compound & space group & system & method & remark & energy of substitution [eV] \\
\hline
hexagonal Ba-Sr-Ga-Al compound Ba4SrGaAl5 & P-6m2 & In dopant on a Ga site, site fraction 1/4 & LDA & doubtful: it includes the strain energy of another functional's geometry & -0.4 \\
tetragonal La-Sn-Bi compound La3Sn4Bi & I4/mcm & Sb dopant on a Bi site, site fraction 1/4 & r2SCAN & - & -0.6 \\